Simulation summary

r2SCAN+U gives a neutral Vac_V center in Li7Ni5V6O24 [P-1] (V-rich regime) a defect formation energy of 10.0 eV.

DFT (r2SCAN) predicts that the (31-1) surface plane of Hf2Se3 [Cc] has a surface formation energy of 0.7 J m⁻².

DFT (r2SCAN) predicts that Hf2Nb2C3 [C2/m] has a theoretical density of 10.23 g/cm^3, an energy above the convex hull of competing phases of 20 meV/atom, a crystal binding energy relative to isolated atoms of 7.77 eV/atom and a DOS at EF of 0.30 per eV per atom.

DFT (r2SCAN) predicts that PbInO2 [R-3m] has an E_form of -1.4 eV/atom.

DFT (r2SCAN) predicts that ordered MgTe0.5Se0.5 [R3m] has an E_form of -1.2 eV/atom.

DFT (r2SCAN) gives ScNi6As4 [P-6m2] a theoretical density of 7.91 g/cm^3, an energy above the convex hull of competing phases of 53 meV/atom, a crystal binding energy relative to isolated atoms of 4.41 eV/atom and a DOS at EF of 0.46 per eV per atom.

DFT (r2SCAN) predicts that the (11-20) surface plane of NiAs-type PtSb [P63/mmc] has a ΔE_ads of undissociated H2S at the r²SCAN level of -0.28 eV.

DFT (r2SCAN) predicts that LaMnCuP2 [I-4m2] has a K0 of 90 GPa.

an optimally tuned hybrid (PBE-based, with a spin-orbit correction) predicts that realgar (As4S4) [P21/c] has a calculated optimally tuned hybrid-functional separation between the lowest direct gap and the fundamental gap of 0.12 eV.

r2SCAN+rVV10 predicts that the (20-25) surface plane of Y2ReAl3 [R-3m] has an electron work function of 3.5 eV.

DFT (r2SCAN) gives the (011) surface plane of CuAsSe [Pnma] an electron work function of 5.1 eV.

DFT (r2SCAN) predicts that the (001) surface of Ba3SrTi4O12 [I4mm] has a surface formation energy of 1.1 J m⁻².